Within transition-state theory on rev-vdW-DF2//r2SCAN+rVV10, the reaction O-H* + MoCl5 → O-MoCl4* + HCl at a full inhibitor layer of 3-hexyne (bound by hexyne + H* → C6H11*; 2.7 per nm²), less one molecule per cell, on amorphous MoO3 with 4.1 OH/nm² (model of the native oxide on Mo) (supercell area 1.46 nm², p_gas = 10 Pa) (remark: not checked against measurements; from a constrained structure, not a true saddle; one patch of a glass that a learned potential made; the constraint may raise the top; the products lie above the transition state; with estimated vibrations) is found to have an Arrhenius activation energy Ea with the adsorbed state as initial state, T = 400 °C of 0.47 eV, a log10[k(400 °C)/s⁻¹] for the adsorbed precursor state reacting of 11.1 and a log10 of the reaction probability per impingement at T = 400 °C of -2.9.
MoO2Br2 adsorbed on a full inhibitor layer of acetylacetone (enol) (bound by Hacac + NH2* → C5H7O2* + NH3; 3.4 per nm²) on non-crystalline Si3N4 with 4.3 surface NH2 and 4.3 surface NH per square nanometer (surface cell area 1.16 nm²) was studied in transition-state theory on optB88-vdW//r2SCAN+rVV10 (remark: not checked against measurements; one patch of a glass that a learned potential made; the slab has a lower form; with estimated vibrations), where its Arrhenius activation energy for molecular desorption (400 °C) equals 0.96 eV, its log10 of the molecular desorption rate constant in s⁻¹ at 250 °C equals 8.0, its log10 of the molecular desorption rate constant in s⁻¹ at 400 °C equals 10.1 and its log10 of the molecular desorption rate constant in s⁻¹ at 550 °C equals 11.4.
AlMe2Cl adsorbed on 4H-SiC(0001), with one OH on each top Si atom (adsorbed as the whole molecule, 1.02 per square nanometre) was studied in HSE06-D3//r2SCAN+rVV10 (remark: not checked against measurements; an idealized termination), where its adsorption energy relative to half a free dimethylaluminum chloride molecule, [AlMe2Cl]2 equals -0.35 eV.
the reaction cyclo[C(CH2CH3)CH2CH2CH2CH]* → cyclo[C(CH2CH3)CH2CH2CHCH]* + H* on Al-terminated RuAl(100) was studied in rev-vdW-DF2, where its C–H distance in the transition state, breaking bond equals 1.86 Å, its magnitude of the imaginary frequency at the transition state in the rigid-slab approximation equals 463 1/cm, its q_Bader(ads) at the TS equals -1.62 e and its zero-point energy correction to the forward activation energy equals -0.14 eV.
Within ωB97M-V//ωB97X-D3(BJ), the gas-phase dissociation GaMe2I⁺ → GaMe2 + I⁺ (remark: not checked against measurements) is found to have an energy change on dissociation at 0 K of 4.99 eV.
an orthorhombic (Pca2_1) HfO2(001) ferroelectric capacitor with Nb(110) electrodes at zero bias (body-centred cubic Nb strained onto a film of 8 cation planes, atomically abrupt contacts, single-domain state, zero of polarisation at cubic fluorite) was studied in LDA on r2SCAN+rVV10 geometries (remark: the same calculation in HSE06 missed its lab check), where its electron SBH at the interface on the tail side of the polarization vector equals 1.21 eV, its φBn at the interface where P points from the film into the electrode equals 1.45 eV, its hole injection barrier at the electrode from which the polarization points away equals 3.12 eV and its EF − EV at the interface that the polarisation points towards equals 2.88 eV.
Within r2SCAN-D4//ωB97X-D3(BJ), the ionizing electron–Mo(CO)3(PH3) collision in the gas phase that yields the Mo(CO)2(PH3) cation, a neutral CO fragment and 2 free electrons (remark: not checked against measurements; a ground state's spin is unsure) is found to have a thermodynamic threshold (T = 0 K) of 9.34 eV.
A Zn atom (bonded to 4 O; 4.00 Å from the defect) at an O vacancy (charge +2; the missing O was bonded to 1 In, 1 Ga and 2 Zn; nearest metals Zn at 1.9 Å, Ga at 2.1 Å, Zn at 2.5 Å, In at 3.0 Å and Ga at 3.1 Å) in non-crystalline InGaZnO4 was studied in r²SCAN (remark: such values missed their lab check; a learned potential made the glass), where its ⁶⁷Zn quadrupole coupling C_Q (eQV_zz/h) equals 13.3 MHz and its EFG tensor asymmetry equals 0.88.